Calculated properties

decomposition of adsorbed HCOOH to adsorbed HCO and adsorbed OH on Mo(110) with 7.1 preadsorbed F atoms per nm², slab cell with a surface area of 1.12 nm² | rev-vdW-DF2 (remark: this method missed its lab check on clean surfaces' barriers; the barrier may be too high, as the path starts above the reactants' lowest state; the layer rearranges into a higher form than its reference, and a lower one may exist; any barrier to entering the layer is left out) | transition-state energy relative to the gas-phase reactant -0.88 eV